1. glassy Ge13Sb8Te20Se59: r2SCAN with HSE06's shift (remark: a learned potential made the glass; this method failed a lab check: Tauc gap, between like materials) theoretical optical gap E_opt from Tauc extrapolation 1.24 eV
2. melt-quenched amorphous Co86Nb5B9: DFT (r2SCAN) (remark: a learned potential made the glass) volumetric mass density 8.675 g/cm^3, average coordination number Z 12.4, mean nearest-neighbour bond distance 2.482 Å, ΔEf 0.0718 eV per atom
3. glassy 60Al2O3·40Bi2O3: r2SCAN+rVV10 (remark: a learned potential made the glass) volumetric mass density 5.945 g/cm^3, Young's modulus E 82.5 GPa, mean cation coordination number 4.76, mean nearest-neighbour bond distance 2.023 Å, ΔEf -2.46 eV per atom
4. glassy As35Se65: r2SCAN with HSE06's shift (remark: a learned potential made the glass; this method failed a lab check: Tauc gap, between like materials) theoretical optical gap E_opt from Tauc extrapolation 1.57 eV